Crystal & Symmetry & Theory & Result \\
\hline
CaAu3BiF2 & P21/m & r²SCAN & calculated VBM–CBM gap 0.00 eV \\
NiAs-type CrSe & P63/mmc & PBEsol+DMFT at 600 K with a fixed double counting & DMFT magnetic-ion character of the band-edge states (lesser of the two edge values, 0 if there is no gap or a broad band defines it) 0.00 %; average long-lived magnetic moment of the Cr atoms from DMFT 3.98 Bohr magnetons \\